DFT results

one-shot HSE06 on r2SCAN+rVV10 orbitals and geometries run on free-standing fluorite (Fm-3m) CeO2(111) slab with 5 cation layers, HCl adsorbed on both faces, 3 per 51 Å² on each (remark: not checked against measurements; sensitive to the arrangement of H) finished: ionization energy shift with respect to the bare film (referenced to the bulk band edge, average of both faces) = 1.76 eV
r2SCAN with semicore states run on non-crystalline In–Ga–Zn oxide with [In]:[Ga]:[Zn] = 1:3:2, Ga atom (bonded to 4 O at 1.83 to 1.94 Å), defect-free quenched configuration #6 (remark: such values missed their lab check; a learned potential made the glass) finished: ⁷¹Ga quadrupole coupling constant (C_Q) = 23.5 MHz
optB88-vdW//rev-vdW-DF2 run on RuF3 on Al/Ru-terminated RuAl(110) (remark: the same calculation in rev-vdW-DF2 missed its lab check) finished: surface binding energy of the adsorbate, E_b (negative if bound) = -5.39 eV, E_form (ref. Ru(s), HF(g), H2(g)) = -1.29 eV
HSE06 run on InGaZnO4 [#10], defect pair of Sn incorporated on the Ga sublattice and a Zn-on-Ga antisite, no cation disorder, net spin moment per supercell 1 μB in charge state +1 and 0 μB in charge state 0 finished: donor level (+1/0) above E_v = 0.20 eV, donor level (+1/0) below E_c = 2.82 eV